Compound  Symmetry  Case  Method  Remark  Result
alpha′-CoFe  -  Au_Co defect, 1 in 16  DFT-r2SCAN  -  density of states within about 0.4 eV of the Fermi level 0.501 states/eV per atom; spin polarisation near the Fermi level -50.52 %; net spin moment of the cell 74.11 μB; largest spin moment on one atom 2.991 μB
In2Au2Sn intermetallic  P21/m  -  DFT-PBEsol  -  calculated band gap 0.00 eV
platinum silicide Pt2Si3  P63/mmc  Ga_Si defect (6-fold site), 1 in 24  DFT-HSE06  -  density of states within about 0.4 eV of the Fermi level 0.231 states/eV per atom
NaSr4B3N6  Im-3m  Na_i (q = 0) defect, 28-atom cell  r²SCAN+rVV10  -  calculated widest gap near the Fermi level 1.933 eV; calculated gap between filled and empty levels 0.000 eV
MgPb3S3Se  Cm  (010) surface, 10.2 Å film  DFT-PBEsol  -  calculated smallest direct gap 0.743 eV
In5Ga3Se4S4  P3m1  neutral In vacancy (site 1 of 5), 48-atom cell, from the pure elements  r²SCAN+D3(BJ)  doubtful: it includes the strain energy of another functional's geometry  formation energy 2.76 eV
V6FeIr  Pm-3  neutral N interstitial, 32-atom cell  DFT (LDA)  -  density of states within about 0.4 eV of the Fermi level 0.847 states/eV per atom
ferrous pyrophosphate  P21/c  -  r²SCAN0  -  calculated gap between filled and empty levels 5.258 eV; largest spin moment on one atom 3.587 μB
GaPSSe3  P1  S_Se (q = 0) defect (site 1 of 3), 36-atom cell  B1WC  -  calculated widest gap near the Fermi level 2.759 eV; calculated gap between filled and empty levels 2.759 eV
Cu2MnSiSe4  I-42m  neutral Li interstitial, 32-atom cell  PBEsol+U  doubtful: the moment doesn't fit the electron count, so bands are partly filled on this k-mesh  net spin moment of the cell 19.11 μB; largest spin moment on one atom 4.497 μB
IrCo2Ni intermetallic  P-6m2  (11-20) face, 7.8 Å film  r²SCAN+rVV10  -  net magnetic moment 1.32 μB per atom
dititanium nitride  P-3m1  C_N defect, 1 in 9  DFT-PBEsol  -  substitution energy 2.20 eV